Calculated properties

compound; system; theory; remark; result
the aqueous cleavage of the Si-N bond of SiF3-NHSi(NH2)3 (a cluster model of silicon nitride) by OH⁻; 3 further explicit waters, etchant at 1 mol/L, associative path; ωB97M-V/SMD//B3LYP-D4; "this method missed its lab check; in ωB97M-V/SMD it lies below a neighboring minimum, so is no barrier from that side"; Gibbs energy of the third transition state relative to the separated reactants (H transfer, 25 °C) -22.5 kJ/mol
hydrolytic Si–N scission by the acid H3O⁺(aq) in a Si(NHSiH3)2(NH2)-NHSiH3 cluster representing silicon nitride; 3 further explicit waters, etchant at 1 mol/L, associative path; ωB97M-V/C-PCM//B3LYP-D4; "this method missed its lab check; in ωB97M-V/SMD it lies below a neighboring minimum, so is no barrier from that side"; Gibbs energy of the third transition state relative to the separated reactants (2 H transfers, 25 °C) 19.5 kJ/mol
Si–H bond of SiH(GeH3)2–H, a SiGe cluster model, cleaved by OH⁻ with N(CH3)4⁺ in water; 3 further explicit waters, etchant at 1 mol/L, its parts already together, associative path; ωB97M-V/C-PCM//B3LYP-D4; "this method missed its lab check; in ωB97M-V/SMD it lies below a neighboring minimum, so is no barrier from that side"; Gibbs energy of the third transition state relative to the separated reactants (H transfer, 25 °C) 39.7 kJ/mol
Si(OH)F2–GeH3 + H2O (aqueous Si–Ge cleavage, SiGe cluster model); 3 further explicit waters, in pure water, associative path; ωB97M-V/C-PCM//B3LYP-D4; "this method missed its lab check; in ωB97M-V/SMD it lies below a neighboring minimum, so is no barrier from that side"; Gibbs energy of the third transition state relative to the separated reactants (2 H transfers, 25 °C) 58.9 kJ/mol
aqueous-phase H2O2 oxidation of the Si(SiH3)F2-SiH3 cluster model of Si at its Si-Si bond; 1 further explicit water, etchant at 1 mol/L, multistep oxidation; ωB97M-V/SMD//B3LYP-D4; "this method missed its lab check; a structure keeps a stray imaginary mode"; Gibbs energy of the third transition state relative to the separated reactants (Si-O forms, Si-Si breaks, O-O breaks and H transfer, 25 °C) 75.3 kJ/mol
reaction of the F⁻ anion with SiH2(GeH3)–GeH3 (model compound for SiGe) that cleaves the Si–Ge linkage in water; 2 further explicit waters, etchant at 1 mol/L, associative path; ωB97M-V/C-PCM//B3LYP-D4; "this method missed its lab check; no saddle was found, so a constrained structure stands in for it; a structure keeps a stray imaginary mode"; Gibbs energy of the third transition state relative to the separated reactants (Si-O forms, 25 °C) 47.4 kJ/mol
water attack facilitated by NH3(aq) on the SiN_x model cluster Si(NHSiH3)(OH)2-NHSiH3 with rupture of the Si–N bond; 3 further explicit waters, etchant at 1 mol/L, associative path; ωB97M-V/C-PCM//B3LYP-D4; "this method missed its lab check; in ωB97M-V/SMD it lies below a neighboring minimum, so is no barrier from that side"; Gibbs energy of the third transition state relative to the separated reactants (Si-N breaks, 25 °C) 37.6 kJ/mol
H3PO4-mediated Si–N bond cleavage in the Si(NH2)3-NH2 cluster model of SiN_x in water; 4 further explicit waters, etchant at 1 mol/L, associative path; ωB97M-V/SMD//B3LYP-D4; "this method missed its lab check; in ωB97M-V/SMD it lies below a neighboring minimum, so is no barrier from that side"; Gibbs energy of the third transition state relative to the separated reactants (H transfer, 25 °C) -70.5 kJ/mol
silicon nitride wet-etch step in which aqueous HF with H3PO4 breaks the Si-N bond of the model cluster Si(NHSiH3)(NH2)2-NH2; 3 further explicit waters, etchant at 1 mol/L, its parts already together, associative path; ωB97M-V/C-PCM//B3LYP-D4; "this method missed its lab check; in ωB97M-V/SMD it lies below a neighboring minimum, so is no barrier from that side"; Gibbs energy of the third transition state relative to the separated reactants (H transfer, 25 °C) -73.8 kJ/mol
aqueous hydrolysis, with H3PO4 assisting, of the Si-O bond joining Si(OH)3 and OSi(CH3)3 in a silylated-oxide or low-k-film cluster model; 3 further explicit waters, etchant at 1 mol/L, associative path; PBE0-D3(BJ)/SMD//B3LYP-D4; "this method missed its lab check; in ωB97M-V/SMD it lies below a neighboring minimum, so is no barrier from that side"; Gibbs energy of the third transition state relative to the separated reactants (Si-O breaks, 25 °C) 81.7 kJ/mol
SiF3–N(CH3)2 + H2O (aqueous Si–N cleavage, SiCN cluster model); 3 further explicit waters, in pure water, associative path; DLPNO-CCSD(T)/CBS//B3LYP-D4 plus ωB97M-V/SMD solvation; "this method missed its lab check; in ωB97M-V/SMD it lies below a neighboring minimum, so is no barrier from that side"; Gibbs energy of the third transition state relative to the separated reactants (2 H transfers, 25 °C) 36.4 kJ/mol
H3PO4-induced splitting of Si(OH)2F-OSiH3 (SiO2 model cluster) at its Si–O bond under aqueous conditions; 2 further explicit waters, etchant at 1 mol/L, associative path; PBE0-D3(BJ)/SMD//B3LYP-D4; "this method missed its lab check; in ωB97M-V/SMD it lies below a neighboring minimum, so is no barrier from that side"; Gibbs energy of the third transition state relative to the separated reactants (Si-O breaks, 25 °C) 49.6 kJ/mol
the aqueous cleavage of the Si-N bond of Si(NHSiH3)2(OH)-NHSiH3 (a cluster model of silicon nitride) by H3PO4 with H3O⁺; 3 further explicit waters, etchant at 1 mol/L, its parts already together, associative path; ωB97M-V/SMD//B3LYP-D4; this method missed its lab check; "Gibbs energy of the third transition state relative to the separated reactants (Si-N breaks, 25 °C) 10.2 kJ/mol; Gibbs energy of the product complex relative to the separated reactants (25 °C) -27.8 kJ/mol"
the aqueous cleavage of the Si-N bond of Si(NH2)2(OH)-NHSiH3 (a cluster model of silicon nitride) by F⁻; 1 further explicit water, etchant at 1 mol/L, associative path; ωB97M-V/C-PCM//B3LYP-D4; "this method missed its lab check; in ωB97M-V/SMD it lies below a neighboring minimum, so is no barrier from that side; with so few waters the separated reactants lie too high, so the etchant seems too reactive"; Gibbs energy of the third transition state relative to the separated reactants (Si-N breaks and H transfer, 25 °C) 54.5 kJ/mol
aqueous cleavage of the B-N bond of B(OH)2-NHBH2 (a cluster model of boron nitride) by water; 3 further explicit waters, in pure water, associative path; r2SCAN-D4/SMD//B3LYP-D4; "this method missed its lab check; in ωB97M-V/SMD it lies below a neighboring minimum, so is no barrier from that side"; Gibbs energy of the third transition state relative to the separated reactants (B-N breaks, 25 °C) 61.0 kJ/mol
aqueous cleavage of the Ti-N bond of Ti(OH)3-NHTi(OH)3 (a cluster model of the oxidised surface of a nitride of Ti) by HF2⁻ with NH4⁺; 3 further explicit waters, etchant at 1 mol/L, its parts already together, a path on which the metal first binds the new group; r2SCAN-D4/SMD//B3LYP-D4; "this method missed its lab check; no saddle was found, so a constrained structure stands in for it; includes the metal's uptake of water; the metal may hold too few waters; forms with a further bridge, which can be much lower, were left out"; Gibbs energy of the third transition state relative to the separated reactants (Ti-N breaks, 25 °C) -67.9 kJ/mol
Si(NH2)2–NH linkage (Si–N) in the cyclic silicon nitride cluster Si(NH2)2NH(SiH2NH)3 cleaved by water in aqueous solution; 3 further explicit waters, in pure water, associative path; r2SCAN-D4/SMD//B3LYP-D4; "this method missed its lab check; in ωB97M-V/SMD it lies below a neighboring minimum, so is no barrier from that side"; Gibbs energy of the third transition state relative to the separated reactants (H transfer, 25 °C) 23.8 kJ/mol
oxidation by aqueous H2O2 plus NH3 of the Si-Si back bond of Si(OH)-Si at a corner of an H-capped Si10 cluster ((111) model); 3 further explicit waters, etchant at 1 mol/L, its parts already together, multistep oxidation; ωB97M-V/C-PCM//B3LYP-D4; "this method missed its lab check; no saddle was found, so a constrained structure stands in for it"; Gibbs energy of the third transition state relative to the separated reactants (Si-O forms, O-O breaks and H transfer, 25 °C) 62.9 kJ/mol
HCl-induced splitting of Al(OH)2(H2O)-PH2 (AlP model cluster) at its Al–P bond under aqueous conditions; 3 further explicit waters, etchant at 1 mol/L, its parts already together, a path on which the metal first binds the new group; DLPNO-CCSD(T)/CBS//B3LYP-D4 plus ωB97M-V/SMD solvation; "this method missed its lab check; in ωB97M-V/SMD it lies below a neighboring minimum, so is no barrier from that side; includes the metal's uptake of water; the metal may hold too few waters"; Gibbs energy of the third transition state relative to the separated reactants (Al-P breaks, 25 °C) -77.2 kJ/mol
the aqueous cleavage of the In-O bond of InF2(H2O)-OIn(OH)2(H2O) (a cluster model of In2O3) by H2O2 (keeping its O-O bond); 3 further explicit waters, etchant at 1 mol/L, a path on which the metal first binds the new group; PBE0-D3(BJ)/SMD//B3LYP-D4; "this method missed its lab check; a structure keeps a stray imaginary mode; includes the metal's uptake of water; the metal may hold too few waters; forms with a further bridge, which can be much lower, were left out"; Gibbs energy of the third transition state relative to the separated reactants (In-O breaks, 25 °C) -10.4 kJ/mol
hydrolytic Si–N scission by the acid H3O⁺(aq) in a SiF3-NHSiH3 cluster representing silicon nitride; 3 further explicit waters, etchant at 1 mol/L, associative path; r2SCAN-D4/SMD//B3LYP-D4; "this method missed its lab check; no saddle was found, so a constrained structure stands in for it"; Gibbs energy of the third transition state relative to the separated reactants (Si-N breaks, 25 °C) 24.8 kJ/mol
H3PO4-induced splitting of SiF3-N(CH3)2 (SiCN model cluster) at its Si–N bond under aqueous conditions; 3 further explicit waters, etchant at 1 mol/L, associative path; LC-ωPBE-D3(BJ)/SMD//B3LYP-D4; "this method missed its lab check; in ωB97M-V/SMD it lies below a neighboring minimum, so is no barrier from that side"; Gibbs energy of the third transition state relative to the separated reactants (H transfer, 25 °C) -68.2 kJ/mol
the aqueous cleavage of the Si-O bond of SiF3-OH by H3PO4; 3 further explicit waters, etchant at 1 mol/L, associative path; PBE0-D3(BJ)/SMD//B3LYP-D4; "this method missed its lab check; no saddle was found, so a constrained structure stands in for it"; Gibbs energy of the third transition state relative to the separated reactants (Si-O breaks, 25 °C) 38.0 kJ/mol
cleavage of the Si–Sb bond between SiF3 and SbH2 by OH⁻ (aq), cluster model of antimony-doped Si; 3 further explicit waters, etchant at 1 mol/L, associative path; r2SCAN-D4/SMD//B3LYP-D4; "this method missed its lab check; in ωB97M-V/SMD it lies below a neighboring minimum, so is no barrier from that side"; Gibbs energy of the third transition state relative to the separated reactants (H transfer, 25 °C) -52.9 kJ/mol